{"formula": "unsupported 6-cation-layer (010) slab cleaved from ferroelectric o-ZrO2 (Pca21)", "case": "polar axis [001], bare (2×1) slab, 1 Sr on Zr sites and 1 oxygen vacancy per 54 Å², dopants in the 2nd cation layer", "xc": "PBEsol on r2SCAN+rVV10 geometries", "remark": "not checked against measurements", "dopant solution energy (rocksalt SrO consumed, monoclinic ZrO2 formed) [eV per Sr]": -0.030, "dopant-induced shift in the vacuum-level step ΔE_vac (dopant side minus far side) [eV]": -0.74}